| Compound | Symmetry | Case | Method | Remark | Result |
|---|---|---|---|---|---|
| YAgTiS4 | Imma, #74 | on the lattice of YAgHfS4 | LDA | doubtful: the gap is so narrow that the bands may be crossed or inverted | computed band gap 0.07 eV |
| BaCrO3 | Pm-3m, #221 | on the lattice of BaMoO3 | GGA-PBEsol | - | density of states within about 0.2 eV of the Fermi level 0.758 states/eV per atom; spin polarisation near the Fermi level 99.92 %; largest spin moment on one atom 1.801 μB |
| Ba2Ag3Ga | Pmm2, #25 | - | GGA-PBEsol | - | lowest optical phonon at the zone centre (negative if imaginary) 60.99 cm⁻¹ |
| NaSnH | Ama2, #40 | - | HSE | - | lowest optical phonon at the zone centre (negative if imaginary) 25.03 cm⁻¹ |